| Compound | System | Functional | Remark | Result |
|---|---|---|---|---|
| amorphous In-Ga mixed oxide with a molar In-to-Ga ratio of 1:5 | Ga atom (neighbours O at 1.83, 1.84 and 1.87 Å; H at 1.62 Å; nearest metal Ga at 3.08 Å; 1.62 Å from the defect) at interstitial H (charge -1; as H on metal; nearest metals Ga at 1.6 Å, In at 2.0 Å, In at 3.3 Å, Ga at 3.4 Å and Ga at 3.5 Å) | r²SCAN | such values missed their lab check; a learned potential made the glass; usually not the lowest form at this charge; the sign means little, as η is near 1 | nuclear quadrupole coupling constant C_Q of ⁷¹Ga 8.8 MHz; η$_Q$ 0.94 |
| amorphous InGaZnO4 | Ga atom (bonded to 4 O; 2.45 Å from the defect) at interstitial H (charge +1; as a hydroxyl; nearest metals Ga at 2.5 Å, Ga at 2.5 Å, In at 2.8 Å, In at 2.8 Å and Ga at 3.2 Å) | LAK on r²SCAN geometries | such values missed their lab check; a learned potential made the glass; includes a lasting rearrangement of the glass | nuclear quadrupole coupling constant C_Q of ⁷¹Ga -25.2 MHz |
| amorphous In-Ga mixed oxide with a molar In-to-Ga ratio of 1:2 | Ga atom (neighbours O at 1.81, 1.87, 1.92, 2.08 and 2.08 Å; nearest metal In at 3.06 Å; 2.73 Å from the defect) at interstitial H (charge +1; as a hydroxyl; nearest metals In at 2.5 Å, In at 2.5 Å, In at 2.7 Å, Ga at 2.7 Å and Ga at 2.7 Å) | HSE06 on r²SCAN geometries | such values missed their lab check; a learned potential made the glass | nuclear quadrupole coupling constant C_Q of ⁷¹Ga 22.1 MHz; η$_Q$ 0.88 |
| amorphous Ga-Zn mixed oxide with a molar Ga-to-Zn ratio of 2:1 | Ga atom (bonded to 4 O at 1.79 to 1.91 Å) (the higher in coupling of 2 such), sample 7, generated by quenching, no defect introduced | r²SCAN with semicore states | such values missed their lab check; a learned potential made the glass | nuclear quadrupole coupling constant C_Q of ⁷¹Ga 20.8 MHz |